Simulation summary

compound & case & method & remark & Fermi level above the amorphous Si$_{3}$N$_{4}$ VBM at which charge states -1 and -3 have equal formation energy [eV] \\
\hline
an N vacancy near the interface of SiO2 on Si3N4 (model 2) & 4.9 Å into the amorphous Si3N4 from interface 2, at a site bonded to 3 Si & TASK & one site in one model; not converged with the cell's size; the same calculation in HSE06 missed its lab check & 3.35 \\